First-principles data

WMoGeSi<sub>3</sub> (Amm2, orthorhombic)
functional: TPSS
density of states within about 0.2 eV of the Fermi energy: 0.090 states/eV per atom

ZrAg<sub>3</sub>B<sub>2</sub> (P6/mmm, hexagonal)
functional: PBE
density of states within about 0.2 eV of the Fermi energy: 0.374 states/eV per atom

Ge2Sn (I4/mmm)
functional: rev-vdW-DF2
density of states within about 0.2 eV of the Fermi energy: 0.538 states/eV per atom

γ-CuTi-type ZrAg
functional: LDA
density of states within about 0.2 eV of the Fermi energy: 0.543 states/eV per atom
average electron speed at the Fermi level: 5.154 10⁵ m/s
VRH shear modulus G: 58.31 GPa
aggregate Young's modulus Y (VRH): 153.1 GPa
single-crystal elastic constant C11: 181.2 GPa
single-crystal elastic constant C12: 116.4 GPa